Formula & Symmetry & System & Functional & Wavenumber of the lowest-lying optical phonon at the Brillouin zone centre (negative if imaginary) [cm^-1] \\
\hline
trigonal Se & P3121 & - & PW91 & 93.76 \\
Al3B5N4As4 & Cm & - & PET-MAD-S 1.6 (machine-learned potential) & 37.32 \\
antifluorite Mg2Sn & Fm-3m & +1.5% shear strain between [001] and [110] & DFT-PBE & 179.9 \\
monoclinic SnWO$_5$ & Pm, no. 6 & - & SevenNet-l3i5 (machine-learned potential) & -41.96 \\